Calculated properties

At the optB88-vdW//rev-vdW-DF2 level, dissociation of adsorbed Ir(hfac)(CO)₂ into adsorbed Ir(hfac)(CO) and adsorbed CO on Ir(111) carrying 15.5 preadsorbed Zn atoms per nm² (1.61 nm² cell, hfac: hexafluoroacetylacetonate) (remark: the same calculation in rev-vdW-DF2 missed its lab check on clean surfaces' barriers) shows an activation barrier from the adsorbed reactant of 1.29 eV and an energy of the transition state relative to the gas-phase reactant of -0.04 eV. At the PBEsol on r²SCAN geometries level, the model's 22 Al atoms bonded to five O in the amorphous Al2O3 in a stack of metal-insulator-metal stack (amorphous Al₂O₃, TaN(001) electrodes) (remark: atoms' shifts narrowly missed their lab check; one small model of the interface; the stack has a lower, rebuilt form; the shift's zero is unsure by a few tenths of an eV; the frozen core made Al's shifts 12% off in test molecules) shows a mean initial-state Al 2p binding-energy shift (relative to the mean line 3 to 5.5 Å from the metal in the amorphous Al2O3) of 0.06 eV, a lowest initial-state Al 2p binding-energy shift (relative to the mean line 3 to 5.5 Å from the metal in the amorphous Al2O3) of -0.84 eV and a highest initial-state Al 2p binding-energy shift (relative to the mean line 3 to 5.5 Å from the metal in the amorphous Al2O3) of 0.62 eV. At the transition-state theory on r²SCAN+rVV10 level, a single Mn adatom at an A step (with a square microfacet) of Mg(0001) (remark: this method missed its lab check on barriers; the adatom is metastable, as it's lower once it enters or rearranges the surface; the prefactor is assumed, and may be tenfold off; only a scale, as the barrier is under 3 kT) shows a rate per path of descending the step by exchange (25 °C) of 7.9e+11 s⁻¹, a rate per path of descending the step by exchange (100 °C) of 8.7e+11 s⁻¹, a rate per path of descending the step by exchange (250 °C) of 9.7e+11 s⁻¹ and a rate per path of descending the step by exchange (400 °C) of 1e+12 s⁻¹. At the r²SCAN level, an O atom (bonded to 1 In and 2 Ga; 2.95 Å from the defect) at two interstitial H from a split H2 (charge 0; as one H on metal and a hydroxyl; the metals nearest to either H are Zn at 1.6 Å, Zn at 2.5 Å, In at 2.6 Å, In at 2.6 Å and In at 2.8 Å) in a-In–Ga–Zn–O with cation ratio In:Ga:Zn = 1:1:2 (remark: such values missed their lab check; a learned potential made the glass) shows a quadrupole coupling C_Q of ¹⁷O of 4.55 MHz and a field-gradient asymmetry η of 0.33. At the r²SCAN level, the Ta interstitial (Taᵢ) in luzonite-type Ga₃AlAs₄ (chemically ordered alloy) (remark: the spin is unsure; a lower state may be missing) shows a local moment on the Ta atom (charge 0, in its PAW sphere) of 0.51 μB. At the ωB97X-D3(BJ) level, the transition state of the gas-phase protolysis MgCp2 + HI → MgCpI + CpH (S = 0 pathway) shows a H-C distance (forming bond) of 1.75 Å and a H-C Mayer bond order (forming bond) of 0.15. According to HSE06//r²SCAN+rVV10, a single Au adatom on monolayer h-BN under 3% of biaxial tension (remark: the same calculation in r2SCAN+rVV10 missed its lab check on barriers) has a hopping diffusion barrier in the easiest direction of 0.020 eV. According to LAK on r²SCAN geometries, an In atom (neighbours O at 2.08, 2.08, 2.09, 2.20 and 2.28 Å; nearest metal Zn at 3.09 Å; 4.31 Å from the defect) at an O vacancy holding one H (charge 0; as H on metal; the missing O was bonded to 2 In and 2 Zn; nearest metals In at 2.0 Å, Zn at 2.2 Å, Zn at 2.2 Å, In at 2.2 Å and Ga at 2.7 Å) in amorphous InGaZnO₄ with a low mass density of 5.24 g cm⁻³ (remark: a learned potential made the glass; it may ionize in a larger cell; this form is never the stable one in HSE06) has a net s spin on the atom (in its PAW sphere) of 0.004 electrons, a net p spin on the atom (in its PAW sphere) of 0.003 electrons and a net d spin on the atom (in its PAW sphere) of 0.001 electrons.